Task: estimate the hybrid DFT (HSE06) result for a vacancy of N next to interstitial H in beta-Si3N4 [P63/m] (charge -3, spin 1/2, on the N site with 3 Si at a mean 1.74 Å, about Cs symmetry, nucleus: N with 3 Si at 1.71 to 1.83 Å, 3.63 Å from the atom with the most spin, mean of 2 alike).
Answer: ¹⁴N HFC principal value Aii (lowest in magnitude) 32.6 MHz, principal component of A(¹⁴N) with the second-largest magnitude 32.8 MHz, largest-magnitude principal component of the nitrogen-14 hyperfine interaction 36.6 MHz and core-polarization correction to the ¹⁴N Fermi-contact hyperfine coupling -0.50 MHz